First-principles data

Crystal, System, Method, Remark, "Segregation energy from the CuAl2 lattice interior, interstitial reference site (negative = stable segregation) [eV]"
F interstitial at the Al-terminated θ-CuAl2(001)–Ta-terminated WC-type TaN(0001) coincidence interphase boundary, "ground-state interstitial site, one solute per 1.08 nm² of interface, 3:15 surface-cell match, rotation angle 15°, TaN under 0.1% and -3.7% in-plane strain", DFT (r2SCAN), "not checked against measurements; an idealized interface, with no sites tried inside the TaN", -0.66